| Compound | Space group | Method | Calculated band gap [eV] |
|---|---|---|---|
| TiFeO3 | Pm-3m | PBEsol+U | 0.0 |